When YTiAl (P4/nmm) is calculated with PBEsol, the resistivity at 300 K is 105.4 μΩ cm.

We ran r²SCAN on Pb3CdSn2S6 (Amm2) and found that its lowest optical phonon at the zone centre (negative if imaginary) is -123.4 cm⁻¹.